First-principles data

According to TASK, an O vacancy near the interface of amorphous HfO2 on amorphous In2O3 (6.5 Å into the amorphous In2O3 from interface 1, at a site bonded to 4 In) (remark: one site in one model; shallow levels aren't counted; a lower structure may be missing) has a preferred charge state for a Fermi level at the valence band top of amorphous In2O3 of 2 e and a most stable charge state when E_F lies at the CBM of a-In2O3 of 0.00 e.